First-principles data

Q: What does r2SCAN give for Ag2CaBaP2 [P-3m1] (remark: doubtful: the gap is so narrow that the bands may be inverted)?
A: The directional harmonic mean hole mass ⟨1/mh*⟩⁻¹ is 0.121 m0.

Task: estimate the PBEsol result for PbRb2GeBr6 [R-3] (at 3 gigapascals) (remark: doubtful).
Answer: orientationally averaged electronic relative permittivity εr,∞ 5.943 and n_avg (long-wavelength limit, mean over directions) 2.438

Task: estimate the r2SCAN result for Cu7Sn [Fm-3m] (remark: without LO-TO splitting).
Answer: highest Γ-point phonon frequency 258 cm^-1

Q: What does PBEsol give for In2CdSiP4 [I-42m]?
A: The formation energy from the elements is -0.21 eV atom⁻¹.

Q: What does r2SCAN give for NiCoIn2Sb2 [R3m]?
A: The formation energy from the elements is -0.10 eV atom⁻¹.

Task: estimate the HSE06 result for wolframite TaInO4 [P2/c] (under biaxial strain of +1% in the (001) plane).
Answer: computed band gap Eg 5.27 eV

Task: estimate the PET-MAD-S 1.6 (machine-learned potential) result for Cs3F2Cl [P-3m1].
Answer: frequency of the lowest Γ-point optical mode (negative values denote imaginary frequencies) 43.66 cm^-1

Task: estimate the PET-OMat-S (machine-learned potential) result for NbHfSi2As2 [P4mm].
Answer: bulk modulus B0 131 GPa

Q: What does HSE06 give for Ag3ScSr2 [P4/mmm] (remark: without LO-TO splitting)?
A: The highest Γ-point phonon frequency is 156 cm^-1.

Q: What does r2SCAN give for AuAsTe4 [C2/m] (at 4.5 GPa)?
A: The unit-cell edge length a is 12.52 Å, the b-axis lattice constant is 4.159 Å, the unit cell dimension c is 7.035 Å, the theoretical density is 8.518 g cm⁻³, the avg. NN distance rNN is 2.816 Å and the shortest Te–neighbor distance in the first coordination shell is 2.795 Å.

Q: What does GW (G₀W₀@HSE06) give for ScIn2N3 [P-3m1] (-0.5% biaxial strain in the (0001) plane)?
A: The computed minimum direct energy gap is 2.292 eV.

Task: estimate the r2SCAN result for ZnInScSe3 [Cmcm] (remark: without LO-TO splitting).
Answer: highest Γ-point phonon frequency 262 cm^-1

Q: What does PBEsol give for Cs2HfCl4Br2 [I4/mmm]?
A: The frequency of the lowest Γ-point optical mode (negative values denote imaginary frequencies) is 30.76 cm^-1, the orientationally averaged electronic relative permittivity εr,∞ is 3.162, the n_avg (long-wavelength limit, mean over directions) is 1.778 and the birefringence (ne − no) is 0.035.

Q: What does PET-OMAD-S (machine-learned potential) give for BeMgPN3 [Cm]?
A: The bulk modulus B0 is 171 GPa.

Q: What does HSE06 give for Ni8PdCo3 [C2/m] (remark: doubtful: the cell isn't fully relaxed)?
A: The computed band gap Eg is 0.00 eV.

Q: What does HSE06 give for Hf2CGe [R3m]?
A: The computed band gap Eg is 0.00 eV.

Task: estimate the LDA result for Ca2IrPtN2 [Pmmm].
Answer: mean atomic volume 15.8 A^3/atom

Q: What does SevenNet-l3i5 (machine-learned potential) give for Al2Ba2O5 [C2/m]?
A: The mean atomic volume is 14.6 A^3/atom.

Q: What does r2SCAN give for CdMgSe2 [Pmc2_1]?
A: The mean atomic volume is 27.5 A^3/atom.

Task: estimate the PBEsol result for hexagonal Gd2O3 (under biaxial strain of -1.2% in the (10-10) plane).
Answer: net magnetization 2.80 μB per atom

Q: What does r2SCAN give for CdMgAs4 [F222]?
A: The arithmetic mean of the Voigt and Reuss shear moduli is 20.82 GPa, the Young's modulus (Voigt–Reuss–Hill average) is 53.96 GPa, the Γ-point frequency of the computational cell's topmost phonon branch is 294.3 cm^-1, the ΔE_mix vs. I4122 CdAs2 and I4122 MgAs2 is 2.369 meV per atom, the ν (Hill average) is 0.296 and the speed of sound (longitudinal, polycrystalline) is 3.840 km s⁻¹.

Task: estimate the r2SCAN result for ZnMgSSe [P-4m2] (remark: without LO-TO splitting).
Answer: highest Γ-point phonon frequency 385 cm^-1

Q: What does PBEsol+DMFT give for Ni5Ir [Cmmm]?
A: The largest long-lived d-shell local moment in the paramagnetic state is 0.231 μ_B, the largest equal-time local magnetic moment of any d shell is 1.057 μ_B and the mass enhancement m*/m is 1.690.

Q: What does TM give for PuCs2Br3Cl3 [P1] (remark: doubtful: it includes the strain energy of another functional's geometry)?
A: The ΔE_mix vs. P-3m1 Cs2PuCl6 and P-3m1 Cs2PuBr6 is 4.616 meV per atom.